* a free-standing (010) film of 6 cation layers cut from monoclinic (P21/c) ZrO2, with 4 H2O taken up on each face per 27 Å² cell: PBEsol on r²SCAN+rVV10 geometries (remark: not checked against measurements; some molecules are loosely bound and turn easily; sensitive to the arrangement of H) magnitude of the vacuum-level step across the film 0.02 eV
* a free-standing (100) film of 6 cation layers cut from monoclinic (P21/c) HfO2, with 1 H2O taken up on each face per 27 Å² cell: r²SCAN+rVV10 (remark: not checked against measurements; sensitive to the arrangement of H) magnitude of the vacuum-level step across the film 0.00 eV, ΔIP vs. bare film (bulk VBM reference, mean of both surfaces) -1.01 eV
* freestanding (010)-oriented Hf₀.₅Zr₀.₅O₂ thin film 6 cation layers thick, cut from the ferroelectric orthorhombic Pca2_1 phase, polar axis c, Hf and Zr in alternate planes, with 1 NH3 taken up on each face per 27 Å² cell: PBEsol on r²SCAN+rVV10 geometries (remark: not checked against measurements; sensitive to the arrangement of H) magnitude of the vacuum-level step across the film 0.00 eV